DFT results

amorphous SiO2/largely crystalline HfO2 with an oxide layer of 50% Tc and 50% Y, at 3.6×10¹⁴ cations/cm² by r2SCAN with HSE06's opening (remark: a learned potential made the glass; this method failed its lab check) => calculated electronic band gap of the slab model 2.146 eV
amorphous SiO₂/largely crystalline HfO₂ with a mixed oxide layer of 50% Ga and 50% Lu by r2SCAN with HSE06's opening (remark: a learned potential made the glass) => calculated electronic band gap of the slab model 4.674 eV
amorphous SiO₂/largely crystalline HfO₂ with a mixed oxide layer of 50% Ca and 50% Na by r2SCAN with HSE06's opening (remark: a learned potential made the glass) => calculated electronic band gap of the slab model 4.641 eV
amorphous SiO₂/largely crystalline HfO₂ with a mixed oxide layer of 50% Lu and 50% Mg by r2SCAN with HSE06's opening (remark: a learned potential made the glass) => calculated electronic band gap of the slab model 4.916 eV
amorphous SiO₂/largely crystalline HfO₂ with a mixed oxide layer of 75% Gd and 25% Be by r2SCAN with HSE06's opening (remark: a learned potential made the glass; 4f levels left out) => calculated electronic band gap of the slab model 5.075 eV
amorphous SiO₂/largely crystalline HfO₂ with a mixed oxide layer of 50% Nb and 50% Ta by r2SCAN with HSE06's opening (remark: a learned potential made the glass) => calculated electronic band gap of the slab model 4.347 eV
amorphous SiO₂/largely crystalline HfO₂ with a mixed oxide layer of 75% Ta and 25% Pr by r2SCAN with HSE06's opening (remark: a learned potential made the glass; 4f levels left out) => calculated electronic band gap of the slab model 4.821 eV
amorphous SiO₂/largely crystalline HfO₂ with a mixed oxide layer of 75% Na and 25% Mo by r2SCAN with HSE06's opening (remark: a learned potential made the glass) => calculated electronic band gap of the slab model 3.611 eV
amorphous SiO₂/largely crystalline HfO₂ with a mixed oxide layer of 75% Nd and 25% In by r2SCAN with HSE06's opening (remark: a learned potential made the glass; 4f levels left out) => calculated electronic band gap of the slab model 4.591 eV
amorphous SiO₂/largely crystalline HfO₂ with a mixed oxide layer of 75% Dy and 25% La by r2SCAN with HSE06's opening (remark: a learned potential made the glass; 4f levels left out) => calculated electronic band gap of the slab model 5.001 eV
amorphous SiO₂/largely crystalline HfO₂ with a mixed oxide layer of 50% Ta and 50% W at 3.6×10¹⁴ cations/cm² by r2SCAN with HSE06's opening (remark: a learned potential made the glass; this method failed its lab check) => calculated electronic band gap of the slab model 4.103 eV
amorphous SiO₂/largely crystalline HfO₂ with a mixed oxide layer of 50% Sr and 50% Zr by r2SCAN with HSE06's opening (remark: a learned potential made the glass) => calculated electronic band gap of the slab model 4.839 eV
amorphous SiO₂/largely crystalline HfO₂ with a mixed oxide layer of 75% Mg and 25% Zr by r2SCAN with HSE06's opening (remark: a learned potential made the glass) => calculated electronic band gap of the slab model 4.912 eV
amorphous SiO₂/largely crystalline HfO₂ with a mixed oxide layer of 75% Sn and 25% Ag by r2SCAN with HSE06's opening (remark: a learned potential made the glass) => calculated electronic band gap of the slab model 3.072 eV
amorphous SiO₂/largely crystalline HfO₂ with a layer of W oxide at 3.6×10¹⁴ cations/cm² by r2SCAN with HSE06's opening (remark: a learned potential made the glass; this method failed its lab check) => calculated electronic band gap of the slab model 3.970 eV
amorphous SiO2/largely crystalline HfO2 with an oxide layer of 75% B and 25% Tm by r2SCAN with HSE06's opening (remark: a learned potential made the glass; 4f levels left out) => calculated electronic band gap of the slab model 5.014 eV
amorphous SiO₂/largely crystalline HfO₂ with a mixed oxide layer of 75% Sm and 25% Ta by r2SCAN with HSE06's opening (remark: a learned potential made the glass; 4f levels left out) => calculated electronic band gap of the slab model 4.966 eV
amorphous SiO₂/largely crystalline HfO₂ with a mixed oxide layer of 50% La and 50% W at 10.9×10¹⁴ cations/cm² by r2SCAN with HSE06's opening (remark: a learned potential made the glass; this method failed its lab check) => calculated electronic band gap of the slab model 3.974 eV
amorphous SiO₂/largely crystalline HfO₂ with a mixed oxide layer of 50% Ta and 50% Zr at 10.9×10¹⁴ cations/cm² by r2SCAN with HSE06's opening (remark: a learned potential made the glass; this method failed its lab check) => calculated electronic band gap of the slab model 4.857 eV
amorphous SiO₂/largely crystalline HfO₂ with a mixed oxide layer of 50% Sc and 50% Zr by r2SCAN with HSE06's opening (remark: a learned potential made the glass) => calculated electronic band gap of the slab model 5.053 eV
a-SiO₂/predominantly crystalline HfO₂ with an oxide dipole layer of Nb by r2SCAN with HSE06's opening (remark: a learned potential made the glass) => calculated electronic band gap of the slab model 4.133 eV
amorphous SiO₂/largely crystalline HfO₂ with a mixed oxide layer of 75% Al and 25% Lu by r2SCAN with HSE06's opening (remark: a learned potential made the glass) => calculated electronic band gap of the slab model 4.972 eV
amorphous SiO₂/largely crystalline HfO₂ with a mixed oxide layer of 75% Lu and 25% P by r2SCAN with HSE06's opening (remark: a learned potential made the glass) => calculated electronic band gap of the slab model 4.874 eV
amorphous SiO₂/largely crystalline HfO₂ with a mixed oxide layer of 75% Mg and 25% Sr by r2SCAN with HSE06's opening (remark: a learned potential made the glass) => calculated electronic band gap of the slab model 4.862 eV
amorphous SiO2/largely crystalline HfO2 with an oxide layer of 75% Ta and 25% In by r2SCAN with HSE06's opening (remark: a learned potential made the glass) => calculated electronic band gap of the slab model 4.544 eV
amorphous SiO₂/largely crystalline HfO₂ with a mixed oxide layer of 75% Po and 25% Ga by r2SCAN with HSE06's opening (remark: a learned potential made the glass) => calculated electronic band gap of the slab model 3.669 eV
amorphous SiO₂/largely crystalline HfO₂ with a mixed oxide layer of 50% Dy and 50% Zr at 3.6×10¹⁴ cations/cm² by r2SCAN with HSE06's opening (remark: a learned potential made the glass; this method failed its lab check; 4f levels left out) => calculated electronic band gap of the slab model 5.129 eV
amorphous SiO₂/largely crystalline HfO₂ with a mixed oxide layer of 50% P and 50% V at 10.9×10¹⁴ cations/cm² by r2SCAN with HSE06's opening (remark: a learned potential made the glass; this method failed its lab check) => calculated electronic band gap of the slab model 2.676 eV
amorphous SiO₂/largely crystalline HfO₂ with a layer of B oxide at 3.6×10¹⁴ cations/cm² by r2SCAN with HSE06's opening (remark: a learned potential made the glass; this method failed its lab check) => calculated electronic band gap of the slab model 5.105 eV
amorphous SiO₂/largely crystalline HfO₂ with a mixed oxide layer of 75% Pb and 25% Ta by r2SCAN with HSE06's opening (remark: a learned potential made the glass) => calculated electronic band gap of the slab model 4.112 eV
amorphous SiO₂/largely crystalline HfO₂ with a layer of Cs oxide at 3.6×10¹⁴ cations/cm² by r2SCAN with HSE06's opening (remark: a learned potential made the glass; this method failed its lab check) => calculated electronic band gap of the slab model 4.231 eV
amorphous SiO₂/largely crystalline HfO₂ with a mixed oxide layer of 75% Nb and 25% Be by r2SCAN with HSE06's opening (remark: a learned potential made the glass) => calculated electronic band gap of the slab model 4.149 eV